Calculated properties

When Ta2VC3 (P-3m1) is calculated with HSE06, the stiffness matrix element C33 is 602.1 GPa, the stiffness matrix element C44 is 263.7 GPa, the polycrystalline Poisson's ratio ν (Hill average) is 0.218, the longitudinal wave velocity of the polycrystalline aggregate is 7.364 km/s, the shear sound speed (polycrystalline) is 4.419 km/s and the ΘD (elastic) is 669.4 K. We ran PBEsol on Na4OBrI (I4mm) and found that its stiffness matrix element C33 is 41.22 GPa, its stiffness matrix element C44 is 8.60 GPa, its polycrystalline Poisson's ratio ν (Hill average) is 0.274, its longitudinal wave velocity of the polycrystalline aggregate is 3.565 km/s, its shear sound speed (polycrystalline) is 1.988 km/s and its ΘD (elastic) is 231.8 K.